Q: What does BEEF-vdW give for a neutral Ga-on-Sb antisite (site 4 of 4) in Ga5AlAs2Sb4 [Pmm2] (24-site supercell)?
A: The computed gap between filled and empty levels is 0.000 eV.